First-principles data

| Crystal | Space group | Case | Method | Remark | Result |
|---|---|---|---|---|---|
| hexagonal Pt3Pd | P63/mmc, hexagonal | - | PBEsol | - | lowest zone-center optical phonon frequency (negative if imaginary) 44.95 1/cm |
| orthorhombic ScZrGa4 | Imm2, orthorhombic | (010) facet, 9.8 Å film | HSE06 | - | density of states within about 0.2 eV of the Fermi energy 0.313 states/eV per atom |
| Hf4SiP | P4/mcc | - | BLYP | - | density of states within about 0.4 eV of the Fermi energy 0.412 states/eV per atom |
| cubic Rh2CuAl | Fm-3m, cubic | (110) facet, 4.2 Å film | rev-vdW-DF2 | doubtful | density of states within about 0.2 eV of the Fermi energy 1.203 states/eV per atom |
| tetragonal Rh2ZnIn2 | P4/mbm, tetragonal | (100) facet, 13.0 Å film | PBEsol | - | workfunction 4.34 eV |
| TiCo3 | - | (0001) thin film, about 8 Å thick, with Ta for the outermost Ti | BEEF-vdW | - | density of states within about 0.2 eV of the Fermi energy 0.793 states/eV per atom; spin polarization P close to the Fermi level -71.28 %; largest single-site spin moment (m_max) 1.207 μB |
| tetragonal Rb5Cl4I | I4/mmm, tetragonal | (110) facet, 10.1 Å film | WC | - | electron affinity χ 0.77 eV |
| cubic Ba2UZnO6 | Fm-3m, cubic | Os at the U position (Os_{U}), 1 in 4 | HSE06 | doubtful: it includes the strain energy of another functional's geometry | substitution energy E_sub 10.09 eV |
| cubic Fe12PtPd3 | Im-3m, cubic | neutral Fe monovacancy (V_{Fe}), 32-atom cell | PBEsol | - | mean outward relaxation of the nearest neighbours around the defect -0.041 Å; largest displacement magnitude among host-lattice atoms 0.058 Å |
| rhombohedral Ag6Al | R-3, rhombohedral | - | r2SCAN | - | atomic volume 17.0 Å^3/atom |
| cubic MnRuCoSn | F-43m, cubic | neutral Ru antisite on the Co site (Ru_{Co}), 32-atom cell | r2SCAN | doubtful | density of states within about 0.4 eV of the Fermi energy 0.702 states/eV per atom; spin polarization P close to the Fermi level 31.00 %; total spin moment ms of the cell 33.87 μB; largest single-site spin moment (m_max) 3.562 μB |
| hexagonal LaYO3 | P-6m2, hexagonal | neutral Y monovacancy (V_{Y}), 30-atom cell, from the pure elements | PBEsol | - | defect formation enthalpy ΔHf 11.96 eV |